Computed values

| Formula | System | Method | Remark | Isotropic HFCC of ²⁹Si [MHz] | ²⁹Si dipolar hyperfine coupling T (A∥ = a_iso + 2T) [MHz] |
|---|---|---|---|---|---|
| 3C-carborundum | Ag substitutional on Si, 3C polytype, charge -2, spin 1/2, about C3v symmetry, nucleus: Si with 4 C at 1.87 to 1.89 Å, 4.6 Å from the atom with the most spin, mean of 3 alike | HSE06 hybrid DFT | the isotropic part lacks core polarization | -2.77 | -0.80 |